First-principles data

HSE06-D3(BJ)//r2SCAN+rVV10 run on α-cristobalite SiO2(101) with 4.9 single silanols per nm², reaction Zn-O-H* + Sn(NMe2)4 → Zn-O-Sn(NMe2)3* + HNMe2 (next cycle's ligand exchange; following O-H* + ZnMe2 → O-ZnMe* + CH4 and then O-ZnMe* + H2O → O-Zn(OH)* + CH4; the grafted Zn is bonded to one O and one OH of the surface), 1.63 nm² cell finished: calculated gap of the thin slab with its surface states (before the step) = 6.74 eV, highest occupied level of the slab (before the step, relative to vacuum) = -8.38 eV, lowest unoccupied level of the slab (before the step, relative to vacuum) = -1.64 eV, calculated gap of the thin slab with its surface states (at the transition state) = 4.49 eV, calculated gap of the thin slab with its surface states (after the step, with any gaseous product gone) = 4.55 eV, highest occupied level of the slab (after the step, with any gaseous product gone, relative to vacuum) = -5.64 eV
HSE06-D3(BJ)//r2SCAN+rVV10 run on otherwise clean AlN(10-10), reaction Zn(C2H5)2(g) + NH2* → NH(ZnC2H5)* + C2H6(g) (exchange with a surface group; the two bonds swap partners) at a surface Al atom, a neighbouring N bears H, 1.23 nm² cell (remark: its k-points omit Γ, so the gap may be too wide) finished: calculated gap of the thin slab with its surface states (before the step) = 3.99 eV, highest occupied level of the slab (before the step, relative to vacuum) = -6.09 eV, lowest unoccupied level of the slab (before the step, relative to vacuum) = -2.10 eV, calculated gap of the thin slab with its surface states (after the step, with any gaseous product gone) = 3.54 eV, highest occupied level of the slab (after the step, with any gaseous product gone, relative to vacuum) = -5.64 eV, lowest unoccupied level of the slab (after the step, with any gaseous product gone, relative to vacuum) = -2.10 eV
HSE06-D3(BJ)//r2SCAN+rVV10 run on amorphous Si3N4 with 4.3 NH2 and 4.3 NH per nm², reaction NH2* + H2O2 → OOH* + NH3 (surface group's replacement), 1.16 nm² cell (remark: its edge-sharing tetrahedra may be unusually reactive; one patch of a glass that a learned potential made) finished: calculated gap of the thin slab with its surface states (after the step, with any gaseous product gone) = 4.61 eV, highest occupied level of the slab (after the step, with any gaseous product gone, relative to vacuum) = -5.54 eV, lowest unoccupied level of the slab (after the step, with any gaseous product gone, relative to vacuum) = -0.94 eV
r2SCAN+rVV10 run on hydrogen-terminated germanium (110) with one Ge-H bond per top-layer atom, etch step (*Ge)(*GeH)2GeH + Br2(g) → (*Ge)(*GeH)GeHBr + *GeHBr (Br2 breaking the Ge-Ge chain bond), 1.36 nm² cell (remark: its k-points omit Γ, so the gap may be too wide) finished: calculated gap of the thin slab with its surface states (before the step) = 2.13 eV, calculated gap of the thin slab with its surface states (after the step, with any gaseous product gone) = 1.89 eV